Simulation summary

- AuSi (C2/m): r2SCAN imaginary part of the dielectric constant due to interband transitions at 0.5 eV 0.74, imaginary part of the dielectric constant due to interband transitions at 0.75 eV 4.8, imaginary part of the dielectric constant due to interband transitions at 1 eV 9.2, imaginary part of the dielectric constant due to interband transitions at 1.25 eV 17, imaginary part of the dielectric constant due to interband transitions at 1.5 eV 19, imaginary part of the dielectric constant due to interband transitions at 2 eV 27
- ordered HfSb0.25As0.5P0.25 (P-6m2): r2SCAN imaginary part of the dielectric constant due to interband transitions at 3 eV 10, imaginary part of the dielectric constant due to interband transitions at 5 eV 10